First-principles data

formula  symmetry  case  functional  remark  result
CsBaSb4  Pm  -  PBE  -  density of states within about 0.2 eV of the Fermi level 0.299 states/eV per atom
triiron silicide  Fm-3m  -  PBEsol  doubtful  density of states within about 0.2 eV of the Fermi level 0.828 states/eV per atom; spin polarisation near the Fermi level 3.68 %
TiW4  Fmmm  biaxially strained by -1.6% in the (001) plane  PBEsol  -  density of states within about 0.2 eV of the Fermi level 0.676 states/eV per atom; energy relative to the unstrained cell 13.48 meV/atom; mean in-plane stress, positive in tension -8.619 GPa
metallic lead  Im-3m  -  PBE  -  density of states within about 0.2 eV of the Fermi level 0.602 states/eV per atom; mean Fermi velocity 13.11 10⁵ m/s
diplatinum silicide  P63/mmc  -  AM05  -  density of states within about 0.2 eV of the Fermi level 0.413 states/eV per atom
HfMoSe2Te2  -  sheet  PBE  -  density of states within about 0.2 eV of the Fermi level 0.676 states/eV per atom; spin polarisation near the Fermi level -2.34 %
VMoCo2Si2  P-4m2  3 GPa  PBE  doubtful  density of states within about 0.2 eV of the Fermi level 0.943 states/eV per atom
TaGe2  P6222  -0.5% uniaxial strain along [0001]  PBEsol  -  density of states within about 0.2 eV of the Fermi level 0.362 states/eV per atom; energy relative to the unstrained cell 0.513 meV/atom; uniaxial stress, positive in tension -2.076 GPa
LaNi2Ge2  I4/mmm  -  LDA  -  density of states within about 0.2 eV of the Fermi level 0.792 states/eV per atom
Na5PF2  P4/mmm  12 GPa  PBE+D4  doubtful  density of states within about 0.2 eV of the Fermi level 0.105 states/eV per atom
YSi2  P6/mmm  +3% biaxial strain in the (0001) plane, other dimensions held  PBEsol+SOC  -  density of states within about 0.2 eV of the Fermi level 0.593 states/eV per atom
Li2AuGe  F-43m  -  r2SCAN  -  density of states within about 0.2 eV of the Fermi level 0.248 states/eV per atom; mean Fermi velocity 10.06 10⁵ m/s
Fe3Li  Pm-3m  -  PBEsol  -  density of states within about 0.2 eV of the Fermi level 0.739 states/eV per atom; mean Fermi velocity 3.269 10⁵ m/s; spin polarisation near the Fermi level 13.12 %; shear modulus (Hill average) 60.50 GPa; Young's modulus (Hill average) 159.7 GPa; elastic constant C11 175.0 GPa
GeSi3C  R3m  biaxially strained by +3.6% in the (0001) plane  PBE  -  density of states within about 0.2 eV of the Fermi level 0.064 states/eV per atom; energy relative to the unstrained cell 24.95 meV/atom; mean in-plane stress, positive in tension 6.433 GPa
cobalt monosilicide  P63/mmc  -  revPBE  -  density of states within about 0.2 eV of the Fermi level 0.853 states/eV per atom
Sn6PbSi3  Cm  -  PBEsol  doubtful  density of states within about 0.2 eV of the Fermi level 0.043 states/eV per atom
TiPt2NiSi4  Pm  -  PBEsol  -  density of states within about 0.2 eV of the Fermi level 0.587 states/eV per atom
KLaRu2S6  P4/mmm  -  vdW-DF-cx  -  density of states within about 0.2 eV of the Fermi level 1.044 states/eV per atom
Co4InBi  P-6m2  -  SCAN  -  density of states within about 0.2 eV of the Fermi level 1.182 states/eV per atom; spin polarisation near the Fermi level -76.66 %; largest spin moment on one atom 1.787 μB
NbMoN2  P-3m1  -  PBE  -  density of states within about 0.2 eV of the Fermi level 0.385 states/eV per atom; mean Fermi velocity 6.147 10⁵ m/s
CoCuSn2  P-3m1  -  PBEsol  -  density of states within about 0.2 eV of the Fermi level 0.623 states/eV per atom; mean Fermi velocity 5.539 10⁵ m/s
NbMo3As4  Pm  -  optB86b-vdW  -  density of states within about 0.2 eV of the Fermi level 0.583 states/eV per atom
NiAs-type CoS  P63/mmc  -  revTPSS  -  density of states within about 0.2 eV of the Fermi level 0.739 states/eV per atom; mean Fermi velocity 2.845 10⁵ m/s
GePb4C5  R3m  -  optB88-vdW  -  density of states within about 0.2 eV of the Fermi level 0.420 states/eV per atom